Simulation summary

## amorphous InGaZnO$_{4}$ surface bearing 6.9 OH groups per nm², reaction O-H* + Si2Cl6 → O-Si(SiCl3)Cl2* + HCl (first ligand exchange; SiCl3 = trichlorosilyl), periodic surface cell, 1.16 nm²
HSE06-D3(BJ)//r2SCAN+rVV10 results
remark: r2SCAN+rVV10 missed its lab check on barriers; a barrierless path may exist; one patch of a glass that a learned potential made
relative energy of the transition state (zero = separated reactants): -1.11 eV
backward barrier from the adsorbed products: 0.35 eV

## a-HfO$_{2}$ with an OH site density of 6.7 sites/nm², reaction O-[C3H9Si]* + Hf(NMe2)4 → O-Hf(NMe2)3* + [C3H9Si]NMe2 (Hf(NMe2)4 = tetrakis(dimethylamido)hafnium) at a full inhibitor layer of (dimethylamino)trimethylsilane (bound by SiMe3(NMe2) + H* → SiC3H9* + C2H7N; 2.5 per nm²), less one molecule per cell,, simulation cell cross-section 1.19 nm²
optB88-vdW//r2SCAN+rVV10 results
remark: not checked against measurements; from a constrained structure, not a true saddle; one patch of a glass that a learned potential made; other bonds change too
ΔE$_{TS}$ (vs. separated reactants): 0.23 eV
ΔE‡ (from the adsorbed state): 1.55 eV